{"formula": "Cu adatom on Al/Cu-terminated D513 Cu2Al3(11-20)", "case": "ideal cut", "xc": "r2SCAN", "remark": "not checked against measurements; this ideal face wouldn't be stable in equilibrium", "effective energy of formation at 300 °C with respect to the bulk stoichiometric crystal [eV]": 0.09}